First-principles data

| formula | space group | theory | magnetic moment per atom [Bohr magnetons per atom] |
|---|---|---|---|
| La2NiSnTe | P6_3/mmc | r2SCAN meta-GGA | 0.0 |